DFT results

| crystal | space group | case | functional | remark | γ<sub>surf</sub> [J/m^2] |
|---|---|---|---|---|---|
| Zr<sub>3</sub>Ir<sub>2</sub>PdAl<sub>3</sub> (10-10) | P-62m | 18.5 Å film | MACE-MPA-0 (machine-learned potential) | - | 1.88 |
| Hf5AlPb2 | I4/mcm | (101) surface, 7.4 Å film | HSE06 | doubtful: it includes the strain energy of another functional's geometry | 1.62 |
| Mn2Fe3Al4 | P-3m1 | (10-10) surface, 3.5 Å film | PET-OMat-S (machine-learned potential) | - | 2.07 |
| La<sub>2</sub>SbSe (11-20) | R-3m | 4.4 Å film | r2SCAN+SOC | doubtful: it includes the strain energy of another functional's geometry | 0.88 |
| BaAgF6 | C2/m | (010) surface, 11.5 Å film | MS-PBEl | doubtful: it includes the strain energy of another functional's geometry | 0.08 |
| LaCuNiGe<sub>2</sub> (100) | I-4m2 | 8.3 Å film | SG4 | doubtful: it includes the strain energy of another functional's geometry | 1.54 |
| GdCu2In | Fm-3m | (110) surface, 9.3 Å film | LDA | doubtful: it includes the strain energy of another functional's geometry | 1.45 |
| Cd2SSe | Pmmn | (100) surface, 5.8 Å film | r2SCAN | - | 0.81 |
| Pt<sub>4</sub>AuCu (101) | P4/mmm | 10.7 Å film | LDA | doubtful: it includes the strain energy of another functional's geometry | 2.31 |
| Zr2NiCu | P21/m | (001) surface, 11.9 Å film | LDA | doubtful: it includes the strain energy of another functional's geometry | 2.28 |
| Pd3AuSn | C2/c | (001) surface, 4.6 Å film | HSE06 | doubtful: it includes the strain energy of another functional's geometry | 1.04 |
| Ru<sub>3</sub>PtNi<sub>2</sub> (100) | Pmma | 5.6 Å film | HSE06 | doubtful: it includes the strain energy of another functional's geometry | 2.68 |